First-principles data

FrMnCmSe3 (space group Cmcm) / r²SCAN+rVV10 / net magnetic moment: 0.00 μB per formula unit